Ba2Zr7O16 (R-3); HSE06@PBE; calculated direct band gap: 5.965 eV